- HCl-covered Si(100), 3.4 molecules/nm² adsorbed on the clean p(2×2) buckled-dimer reconstruction, periodic surface cell, 1.18 nm² in area: r2SCAN+rVV10 (remark: from a provisional projection) mean ICOHP of the intact Si–Si back bonds before modification, for surface Si bonded to 1 Cl of the added atoms -5.59 eV, final-state average ICOHP of the unbroken back bonds to Si of surface Si atoms having 1 added Cl neighbors -5.31 eV